DFT results

trigonal Ce₂ZrO₆ in P3̄m1; hybrid DFT (HSE06); calculated smallest direct gap 3.508 eV
tetragonal GaAl₂As₃ in I4̄m2, (001) plane strained biaxially by -1%; DFT-PBE; calculated smallest direct gap 1.155 eV